At the DFT (r2SCAN) level, RbBaSiO3(OH) (P21) shows an energy separation between the two highest valence bands of 0.00 eV. At the r2SCAN+rVV10 level, RbBSe3 (P2_1/c, monoclinic) shows an energy separation between the two highest valence bands of 0.17 eV. At the r2SCAN+rVV10 level, IrCuRb2Cl6 (P-3m1, trigonal) shows an energy separation between the two highest valence bands of 0.00 eV. At the r2SCAN+rVV10 level, CdBiKBr6 (P-31c, trigonal) shows an energy separation between the two highest valence bands of 0.00 eV. According to DFT (r2SCAN), ZrSc3Na3S8 (R-3m, rhombohedral) has an energy separation between the two highest valence bands of 0.00 eV. According to r2SCAN+rVV10, N2H7PO4 (P2_12_12_1, orthorhombic) has an energy separation between the two highest valence bands of 0.00 eV. According to DFT (r2SCAN), TiPbO3 (P2_1/c, monoclinic) has an energy separation between the two highest valence bands of 0.00 eV. According to r2SCAN+rVV10, La2SnI2 (P-3m1) has an energy separation between the two highest valence bands of 0.00 eV. According to r2SCAN+rVV10, Sn5SrSe6 (C2/m, monoclinic) has an energy separation between the two highest valence bands of 0.49 eV. According to r2SCAN+rVV10, CsAsH (C2/m, monoclinic) has an energy separation between the two highest valence bands of 2.01 eV. At the r2SCAN+rVV10 level, C14H11N3O2 (P-1, triclinic) shows an energy separation between the two highest valence bands of 0.03 eV. At the DFT (r2SCAN) level, AgLa2P2O (C2/m, monoclinic) shows an energy separation between the two highest valence bands of 0.30 eV. According to DFT (r2SCAN), PdRuZr2Sb2 (I-42d, tetragonal) has an energy separation between the two highest valence bands of 0.00 eV. At the r2SCAN+rVV10 level, TlHfPS5 (P-1) shows an energy separation between the two highest valence bands of 0.07 eV. At the DFT (r2SCAN) level, GaLaOS2 (Pbcm, orthorhombic) shows an energy separation between the two highest valence bands of 0.20 eV. At the r2SCAN+rVV10 level, C12H10Cl2N4Zn (C2/c, monoclinic) shows an energy separation between the two highest valence bands of 0.00 eV. At the DFT (r2SCAN) level, SnSrBa (F-43m, cubic) shows an energy separation between the two highest valence bands of 0.00 eV. According to DFT (r2SCAN), Tl3BO3 (P6_3/m, hexagonal) has an energy separation between the two highest valence bands of 0.92 eV. According to r2SCAN+rVV10, ZrSc2Tl2Se6 (C2/m, monoclinic) has an energy separation between the two highest valence bands of 0.39 eV. According to r2SCAN+rVV10, Cu2Rb3CsP2 (Pm, monoclinic) has an energy separation between the two highest valence bands of 0.52 eV. According to r2SCAN+rVV10, K2LiPS4 (Fddd) has an energy separation between the two highest valence bands of 0.00 eV. At the r2SCAN+rVV10 level, ScBaLiCl6 (P-31c, trigonal) shows an energy separation between the two highest valence bands of 0.00 eV. According to DFT (r2SCAN), CaNH (Pnma, orthorhombic) has an energy separation between the two highest valence bands of 0.23 eV. According to r2SCAN+rVV10, Cs2Li2P2S6 (C2/m) has an energy separation between the two highest valence bands of 0.19 eV. According to DFT (r2SCAN), TaGaBa2O6 (R-3m, rhombohedral) has an energy separation between the two highest valence bands of 0.05 eV. According to r2SCAN+rVV10, Tl2Te3 (Cc, monoclinic) has an energy separation between the two highest valence bands of 0.20 eV. At the r2SCAN+rVV10 level, La3YSe6 (R-3) shows an energy separation between the two highest valence bands of 0.00 eV. At the DFT (r2SCAN) level, La2CF2 (P-3m1, trigonal) shows an energy separation between the two highest valence bands of 0.03 eV. At the r2SCAN+rVV10 level, C15H13F (Cc, monoclinic) shows an energy separation between the two highest valence bands of 0.00 eV. At the DFT (r2SCAN) level, CaCuScTe2Se (Cmcm) shows an energy separation between the two highest valence bands of 0.00 eV. At the r2SCAN+rVV10 level, Na2FrBS3 (Pmmn, orthorhombic) shows an energy separation between the two highest valence bands of 0.00 eV. According to r2SCAN+rVV10, Tl2AsHS4 (P1, triclinic) has an energy separation between the two highest valence bands of 0.24 eV.